Calculated properties

## hexagonal germania, F_O defect, charge 0, spin 1/2, about C1 symmetry, nucleus: O with 2 Ge at 1.74 to 1.77 Å, 1.77 Å from the atom with the most spin
PBEsol on HSE06 geometries results
remark: this charge is never the stable one
isotropic ¹⁷O hyperfine coupling a: -78.6 MHz
axial ¹⁷O hyperfine coupling b (A∥ = a + 2b): -19.5 MHz
quadrupole coupling eQVzz/h of ¹⁷O: -6.52 MHz
net spin on the atom (in its Voronoi cell): 0.124 electrons

## amorphous mixed oxide of indium, gallium and zinc in the atomic proportions 5:1:3, O atom (bonded to 2 In and 2 Zn at 1.99 to 2.29 Å), defect-free, quenched sample 3
LAK on r2SCAN geometries results
remark: such values missed their lab check; a learned potential made the glass
quadrupole coupling C_Q of ¹⁷O: 2.25 MHz

## one F atom on free-standing graphene with a single C vacancy
RPBE-D3(0) on r2SCAN+rVV10 geometries results
remark: r2SCAN+rVV10 missed the one such barrier measured; partly strain, at r2SCAN+rVV10's lattice constant
energy relative to the free atom (at the transition state for passing through): -1.31 eV
energy relative to ½ F2 (at the transition state for passing through): -0.33 eV

## adsorbed AlCl3 on bare Ta(110), coverage 0.81 per nm², reacted: split into Al (on Ta) and 3 × Cl (on Ta), 3 Al-Cl bonds opened
r2SCAN+rVV10 results
shortest bond from adsorbate Al to surface Ta: 2.62 Å
shortest bond from adsorbate Cl to surface Ta: 2.52 Å

## gas-phase silylation reaction CuCl + SiH2Cl2 → Cu(SiHCl2) + HCl
ωB97M-V//ωB97X-D3(BJ) results
remark: not checked against measurements
activation enthalpy at 298 K (from separated reactants, singlet path): 94.5 kJ/mol

## RhCl(PF3)2* + H* → Rh(PF3)2* + HCl* on Rh(211)
harmonic transition-state theory on RPBE//rev-vdW-DF2 results
remark: a bond is so stretched that an adsorbate may be little more than its pieces; freeing the products takes more than this barrier; the barrier may be far too high, as the path may not begin at the reactant's lowest pose; probably too high; only an estimate, as no saddle converged; a reactant or product has no intact minimum
log10 of the forward rate constant in s⁻¹ (200 °C, per site at unit coverages): 4.5
log10 of the forward rate constant in s⁻¹ (300 °C, per site at unit coverages): 6.3
log10 of the forward rate constant in s⁻¹ (400 °C, per site at unit coverages): 7.6

## neutral Ni atom interacting with a neutral Nb atom in vacuum, lowest electronic state found
scalar-relativistic r2SCAN results
highest occupied orbital energy (1.2 Å apart): -3.48 eV
highest occupied orbital energy (1.3 Å apart): -3.39 eV
highest occupied orbital energy (1.4 Å apart): -3.30 eV
highest occupied orbital energy (1.5 Å apart): -3.24 eV
highest occupied orbital energy (1.6 Å apart): -3.75 eV
highest occupied orbital energy (1.8 Å apart): -3.75 eV

## gas-phase reaction SiH2Cl2 → SiHCl + HCl
r2SCAN+rVV10//PBE0-D3(BJ) results
remark: not checked against measurements
reaction enthalpy at 298 K: 299.2 kJ/mol